DFT results

r²SCAN+rVV10 predicts that Ga substituting for Zn in BaZnSe2 in P42/m (1 in 8) has a total spin magnetic moment of the cell of 1 Bohr magnetons and a largest local spin magnetic moment μ_spin of 0.221 Bohr magnetons.
MS0 gives the neutral Li_i defect in C4CuK3N4 in R3c (24-atom simulation cell) a total spin magnetic moment of the cell of 1 Bohr magnetons and a largest local spin magnetic moment μ_spin of 0.076 Bohr magnetons.
LDA predicts that the Pb_Na defect (next to 3 F and 3 O) in BF3Na2O4S in P-1 (substituted fraction x = 1/8) has a total spin magnetic moment of the cell of 1 Bohr magnetons and a largest local spin magnetic moment μ_spin of 0.940 Bohr magnetons.
PBEsol predicts that the Ir_Sr defect in SrSnO3 (strontium stannate) in Imma (substituted fraction x = 1/8) has a total spin magnetic moment of the cell of 3.074 Bohr magnetons.
r²SCAN+rVV10 predicts that the Ni_Cu defect in orthorhombic copper germanate in Pmma (substituted fraction x = 1/6) (remark: not the ground state) has a total spin magnetic moment of the cell of 7 Bohr magnetons and a largest local spin magnetic moment μ_spin of 1.695 Bohr magnetons.
PBEsol predicts that the neutral P_Ga defect (site 2 of 2) in Al2Ga3In3P8 in P-4 (32-atom simulation cell) (remark: doubtful) has a total spin magnetic moment of the cell of 0.217 Bohr magnetons and a largest local spin magnetic moment μ_spin of 0.032 Bohr magnetons.
r²SCAN+SOC gives the Fe_Si defect in SiO2 (silica) in I-42d (12.5% Fe-doped) a total spin magnetic moment of the cell of 3.998 Bohr magnetons, a largest local spin magnetic moment μ_spin of 3.266 Bohr magnetons and a magnitude of the largest atomic orbital magnetic moment of 0.013 Bohr magnetons.
r2SCAN gives the neutral v_Bi defect (site 2 of 4) in Bi4Sb2Se3Te6 in P3m1 (45-atom simulation cell) (remark: doubtful: the moment doesn't fit the electron count, so bands are partly filled on this k-mesh) a total spin magnetic moment of the cell of 1.482 Bohr magnetons and a largest local spin magnetic moment μ_spin of 0.384 Bohr magnetons.
PBEsol predicts that the Sn_Si defect in CuSiO3 (copper metasilicate) in Pmma (substituted fraction x = 1/6) (remark: not the ground state) has a total spin magnetic moment of the cell of 6 Bohr magnetons and a largest local spin magnetic moment μ_spin of 0.695 Bohr magnetons.
PBEsol gives the Al_Si defect in Cu2O3Si in Cmc21 (substituted fraction x = 1/6) (remark: doubtful) a total spin magnetic moment of the cell of 0.493 Bohr magnetons and a largest local spin magnetic moment μ_spin of 0.049 Bohr magnetons.
PBEsol gives the neutral v_Sb defect (3-fold site) in Br2O5Sb4 in P21/c (44-atom simulation cell) a total spin magnetic moment of the cell of 1 Bohr magnetons and a largest local spin magnetic moment μ_spin of 0.140 Bohr magnetons.
HISS predicts that the neutral v_Al defect in AlFeO6Sr2 in P4/mmm (40-atom simulation cell) (remark: doubtful) has a total spin magnetic moment of the cell of 9.444 Bohr magnetons.
r2SCAN predicts that the neutral O_i defect in F2MnO8P2V in P-1 (28-atom simulation cell) has a total spin magnetic moment of the cell of 8 Bohr magnetons and a largest local spin magnetic moment μ_spin of 3.433 Bohr magnetons.
MS2 gives the Sb_Si defect in CN4SiSr2 in C2/m (substituted fraction x = 1/4) a total spin magnetic moment of the cell of 1 Bohr magnetons and a largest local spin magnetic moment μ_spin of 0.209 Bohr magnetons.
HISS gives the La_Zr defect in Ba2O6TiZr in Fm-3m (substituted fraction x = 1/4) (remark: doubtful) a total spin magnetic moment of the cell of 1 Bohr magnetons.
rVV10 predicts that the neutral v_Ni defect (next to 6 Ag and 6 Ni) in Ag2Ni7 in P-31m (27-atom simulation cell) (remark: doubtful) has a total spin magnetic moment of the cell of 11.29 Bohr magnetons.